At the r2SCAN level, Ca$_{2}$F$_{8}$Sn [C2/m] shows a static k value of 7.1.
According to r2SCAN, Pb2Sb2O4BrCl [Amm2] (+0.8% uniaxial strain along [001]) has a static k value of 27.7.
At the PBEsol level, AgGaO$_{8}$Se$_{2}$ [C2/m] (ε$_{biax}$ = -3% in the (001) plane) shows a static k value of 10.7.
According to PBEsol, 2H-CuO$_{2}$Y (+2.4% shear, axes [11$\bar{2}$0] and [1$\bar{1}$00]) has a static k value of 11.1.
According to PBEsol, Al$_{4}$AsInPSb$_{3}$ [Cm] (remark: doubtful) has a static k value of 14.1.
At the PBEsol level, Al$_{2}$O$_{6}$W [P$\bar{3}$1m] shows a static k value of 24.2.
At the PBEsol level, At$_{3}$Cs$_{2}$K [P$\bar{3}$m1] (lattice fixed to that of Rb$_{2}$KAt$_{3}$) shows a static k value of 5.2.
According to PBEsol, BN$_{2}$Na$_{2}$Rb [I4/mmm] has a static k value of 9.7.
At the r2SCAN level, Al$_{3}$As$_{5}$BGa [Imm2] (remark: doubtful) shows a static k value of 11.4.
According to r2SCAN+D3(BJ), Ba$_{2}$O$_{5}$RbTa [Immm] (ε$_{biax}$ = +0.8% in the (010) plane) has a static k value of 54.1.
At the PBEsol level, CdMgS$_{4}$Zn$_{2}$ [P$\bar{4}$2m] shows a static k value of 8.6.
At the PBEsol level, Ti2Rh2BiAs [P-4m2] (remark: doubtful) shows a static k value of 29.4.
At the r2SCAN level, BrCaNSr [P6$_{3}$mc] shows a static k value of 13.1.
According to r2SCAN, CaHN [Pnma] has a static k value of 26.1.
According to r2SCAN+D4, Al3InS6 [Cm] (+3% biaxial strain in the (001) plane) has a static k value of 6.6.
According to r2SCAN, Zn6TiO8 [Fm-3m] (+0.75% uniaxial strain along [111]) has a static k value of 26.1.
According to PBEsol, Bi2ZrO5 [Cmc21] has a static k value of 27.5.
According to PBEsol, GaInRb$_{2}$S$_{4}$ [P2/m] has a static k value of 16.4.
According to r2SCAN, ordered Al$_{0.75}$Ga$_{0.25}$O [P1] (+2.4% [001] uniaxial strain, lateral dimensions fixed) has a static k value of 6.8.
At the PBEsol level, AlHO$_{3}$Sr$_{2}$ [I4mm] shows a static k value of 11.9.
At the PBEsol level, GaI$_{4}$NaRb$_{2}$ [P2/m] shows a static k value of 9.4.
According to PBEsol, MgCdZnTeO6 [R3] has a static k value of 13.0.
At the PBEsol level, AlAs$_{3}$Ga$_{3}$P [Pmm2] (+1.5% uniaxial strain parallel to [010]) (remark: doubtful) shows a static k value of 14.1.
At the PBEsol level, Cs$_{2}$SnTe$_{4}$Zn$_{2}$ [C2/m] (remark: doubtful) shows a static k value of 19.7.